We ran GGA-PBE on Cl6VZr (Fm-3m) (remark: not the ground state) and found that its magnetization M is 0.38 μB per atom.
When Cs2SnGeCl6 (P4/mmm) (at 8 GPa) is calculated with HSE, the calculated energy band gap is 0.00 eV.
When BeMgSe2 (R-3m) is calculated with GGA-PBEsol, the V/N is 17.3 Å³ per atom.
We ran LAK on BiO3Ti (R3m) and found that its calculated energy band gap is 0.00 eV.